DFT results

compound & system & theory & remark & result \\
\hline
bare wurtzite ZnO(10-10) & Hf atom (in C4H12HfN2; bonded to 2 N, and to 3 O of the surface) of the adsorbed product of the step Hf(NMe2)3* → Hf(NMe2)2* + NMe2* (earlier: Hf(NMe2)4 dissociates at its bond to NMe2), coverage 0.75 per nm² & r2SCAN+rVV10 & the product may have lower forms & shortest Hf–N bond length 2.31 angstrom; d$_{max}$(Hf–N) 2.32 angstrom; shortest adsorbate–surface Hf–O distance 1.92 angstrom; maximum Hf–O bond distance to the substrate 2.04 angstrom; height along the surface normal, measured from the adsorbate-free slab's topmost heavy atom 0.2 angstrom \\
unsupported (101) slab of rutile TiO$_{2}$ (space group P42/mnm) containing 2 cation layers & bare & HSE06 on r2SCAN+rVV10 geometries & not checked against measurements; the k-mesh can miss a band edge & χ (bulk CBM, two-surface average) 3.83 eV \\